Q: What does LAK on r2SCAN geometries give for Zn2SnO4 (P4122) with 6.25% Al substitution for Zn (1.5×10²¹ cm⁻³) (periodic array of neutral dopants, site beside 6 O, at the undoped r2SCAN lattice, site symmetry 2, no spin-orbit coupling) (remark: not checked against measurements)?
A: The shift on doping of the lowest level into which the valence band edge splits is -0.463 eV, the spectral weight of the lowest level into which the valence band edge splits is 12 %, the shift on doping of the second-lowest level into which the valence band edge splits is -0.053 eV, the spectral weight of the second-lowest level into which the valence band edge splits is 45 %, the shift on doping of the third-lowest level into which the valence band edge splits is 0.036 eV and the spectral weight of the third-lowest level into which the valence band edge splits is 29 %.

Task: estimate the TASK on r2SCAN geometries result for Zn2SnO4 (P4122) with 12.5% Ti substitution for Sn (1.5×10²¹ cm⁻³) (periodic array of neutral dopants, at the undoped r2SCAN lattice, no spin-orbit coupling) (remark: not checked against measurements).
Answer: shift on doping of the lowest level into which the valence band edge splits -0.014 eV, spectral weight of the lowest level into which the valence band edge splits 70 %, shift on doping of the second-lowest level into which the valence band edge splits 0.054 eV and spectral weight of the second-lowest level into which the valence band edge splits 22 %

Q: What does DFT-r2SCAN give for 3C-SiC (space group F-43m) doped with 1.5×10²¹ cm⁻³ Mg occupying 3.12% of the Si sites (periodic array of neutral dopants, at the undoped r2SCAN lattice, no spin-orbit coupling) (remark: not checked against measurements; its carriers are neither clearly free nor bound; the valence band edge is ill-defined)?
A: The shift on doping of the lowest level into which the valence band edge splits (minority spin) is -0.225 eV, the spectral weight of the lowest level into which the valence band edge splits (minority spin) is 62 %, the shift on doping of the second-lowest level into which the valence band edge splits (minority spin) is 0.598 eV and the spectral weight of the second-lowest level into which the valence band edge splits (minority spin) is 36 %.

Q: What does TASK on r2SCAN geometries give for GaAs (F-43m) with Mn on 3.12% of the Ga sites (6.9×10²⁰ cm⁻³) (periodic array of neutral dopants, at the undoped r2SCAN lattice, site symmetry -43m, no spin-orbit coupling) (remark: not checked against measurements)?
A: The shift on doping of the lowest level into which the valence band edge splits (majority spin) is -0.622 eV, the spectral weight of the lowest level into which the valence band edge splits (majority spin) is 14 %, the shift on doping of the second-lowest level into which the valence band edge splits (majority spin) is 0.230 eV and the spectral weight of the second-lowest level into which the valence band edge splits (majority spin) is 84 %.

Task: estimate the HSE06 on r2SCAN geometries result for the F-43m AlAs host with cadmium incorporated at 3.12% of the aluminum lattice positions (6.8×10²⁰ cm⁻³) (periodic array of neutral dopants, at the undoped r2SCAN lattice, no spin-orbit coupling) (remark: not checked against measurements).
Answer: shift on doping of the lowest level into which the valence band edge splits -0.439 eV, spectral weight of the lowest level into which the valence band edge splits 15 %, shift on doping of the second-lowest level into which the valence band edge splits 0.160 eV and spectral weight of the second-lowest level into which the valence band edge splits 83 %

Q: What does DFT-r2SCAN give for In2O3 (Ia-3) doped with niobium to 4.8×10²⁰ cm⁻³ (1.56% of the indium sites) (periodic array of neutral dopants, site beside 6 O, at the undoped r2SCAN lattice, site symmetry 2, no spin-orbit coupling) (remark: not checked against measurements)?
A: The shift on doping of the lowest level into which the valence band edge splits is -0.203 eV, the spectral weight of the lowest level into which the valence band edge splits is 19 %, the shift on doping of the second-lowest level into which the valence band edge splits is -0.004 eV and the spectral weight of the second-lowest level into which the valence band edge splits is 76 %.

Task: estimate the LAK on r2SCAN+rVV10 geometries result for hexagonal 2H-MoTe2 (P63/mmc) with Te sites 1% occupied by P (2.6×10²⁰ dopants/cm³) (bulk layered crystal, periodic array of neutral dopants, at the undoped r2SCAN+rVV10 lattice, no spin-orbit coupling) (remark: not checked against measurements; the valence band edge is ill-defined).
Answer: shift on doping of the lowest level into which the valence band edge splits (minority spin) -0.088 eV, spectral weight of the lowest level into which the valence band edge splits (minority spin) 63 %, shift on doping of the second-lowest level into which the valence band edge splits (minority spin) 0.278 eV and spectral weight of the second-lowest level into which the valence band edge splits (minority spin) 34 %

Q: What does HSE06 on r2SCAN geometries give for Fd-3m diamond containing 5.5×10²¹ cm⁻³ of substitutional Sb (3.12% of all C sites) (periodic array of neutral dopants, at the undoped r2SCAN lattice, no spin-orbit coupling) (remark: not checked against measurements)?
A: The shift on doping of the lowest level into which the valence band edge splits is -2.014 eV, the spectral weight of the lowest level into which the valence band edge splits is 12 %, the shift on doping of the second-lowest level into which the valence band edge splits is 0.270 eV and the spectral weight of the second-lowest level into which the valence band edge splits is 81 %.

Task: estimate the r2SCAN on r2SCAN+rVV10 geometries result for HfS2 in space group P-3m1 doped to 3.1×10²⁰ cm⁻³ with As on the S sublattice (1.04% of sites) (bulk layered crystal, periodic array of neutral dopants, at the undoped r2SCAN+rVV10 lattice, no spin-orbit coupling) (remark: not checked against measurements; the valence band edge is ill-defined).
Answer: shift on doping of the lowest level into which the valence band edge splits (minority spin) -0.087 eV, spectral weight of the lowest level into which the valence band edge splits (minority spin) 47 %, shift on doping of the second-lowest level into which the valence band edge splits (minority spin) 0.038 eV, spectral weight of the second-lowest level into which the valence band edge splits (minority spin) 31 %, shift on doping of the third-lowest level into which the valence band edge splits (minority spin) 0.653 eV and spectral weight of the third-lowest level into which the valence band edge splits (minority spin) 14 %

Q: What does DFT-r2SCAN give for SiGe (F-43m) with O on 6.25% of the Ge sites (1.5×10²¹ cm⁻³) (ordered alloy, periodic array of neutral dopants, at the undoped r2SCAN lattice, site symmetry mm2, no spin-orbit coupling) (remark: not checked against measurements; the host is distorted throughout the cell; its carriers are neither clearly free nor bound; the valence band edge is ill-defined)?
A: The shift on doping of the lowest level into which the valence band edge splits is -0.399 eV, the spectral weight of the lowest level into which the valence band edge splits is 37 %, the shift on doping of the second-lowest level into which the valence band edge splits is 0.118 eV, the spectral weight of the second-lowest level into which the valence band edge splits is 26 %, the shift on doping of the third-lowest level into which the valence band edge splits is 0.935 eV and the spectral weight of the third-lowest level into which the valence band edge splits is 16 %.